ZrSiC2 (P63mc); LDA; CBM effective mass 0.20 mₑ
potassium lanthanum zirconium oxide KLaZr2O6 (Amm2); GGA-PBEsol (remark: doubtful); CBM effective mass 0.76 mₑ
B2NP (Pmm2); mBJ; CBM effective mass 0.76 mₑ
Pb2OF5 (C2/m); LAK; CBM effective mass 0.45 mₑ
Ge2Si (Imm2); LDA (remark: doubtful); CBM effective mass 0.25 mₑ
KAu3S2 (C2/m), +0.75% uniaxial strain along [001]; r²SCAN; CBM effective mass 0.38 mₑ
Ba4PbTi5O15 (P4/mmm), -1.5% uniaxial strain along [110], other dimensions held; GGA-PBE; CBM effective mass 0.64 mₑ
ScGaBN3 (P3m1); LDA (remark: doubtful); CBM effective mass 1.63 mₑ
ordered Ge2.5Si0.5N4 (R-3m); WC; CBM effective mass 0.40 mₑ
TiO2 (P6422), -2% biaxial strain in the (0001) plane; LDA; CBM effective mass 1.12 mₑ; vs experimental value: unstrained TiO2 (anatase, I41/amd): electron mass = 1 m_e (smallest effective mass, slightly oxygen-deficient)
calcium lead hafnium oxide CaPbHf2O6 (P4/mmm); TPSS (remark: doubtful); CBM effective mass 0.68 mₑ
Sc3InN4 (C2/m), +2.25% biaxial strain in the (001) plane; r²SCAN; CBM effective mass 0.53 mₑ